First-principles data

Crystal; Symmetry; System; Functional; Remark; Result
B3InN4; No. 215; at 6 GPa; TASK; -; computed smallest valence-to-conduction band gap at the same k-point 4.514 eV
BaS6Sc2Sr; No. 8; -; DFT-r2SCAN; -; computed smallest valence-to-conduction band gap at the same k-point 2.586 eV
Cd2HgSSe3Zn; No. 25; +2.4% biaxial strain in the (001) plane; DFT-HSE06; -; "computed smallest valence-to-conduction band gap at the same k-point 1.171 eV; E_strained − E_unstrained 4.825 meV per atom; mean biaxial stress (tension positive) 1.190 GPa"
Al2As3Ga; No. 21; -; DSH; -; computed smallest valence-to-conduction band gap at the same k-point 2.175 eV
AcKSe2; R-3m; -1% biaxial strain in the (0001) plane; RS-DDH; -; computed smallest valence-to-conduction band gap at the same k-point 4.066 eV
AsInSeZn; No. 160; -1% biaxial strain in the (0001) plane; DFT-r2SCAN; -; computed smallest valence-to-conduction band gap at the same k-point 0.592 eV
ordered Sn0.25Si0.75; No. 164; +1.5% uniaxial strain along [0001]; DFT-r2SCAN; doubtful: the gap is so narrow that the bands may be crossed or inverted; computed smallest valence-to-conduction band gap at the same k-point 0.387 eV
Pb2Zn2S3Te; Pm; -; DFT-HSE06; -; computed smallest valence-to-conduction band gap at the same k-point 2.466 eV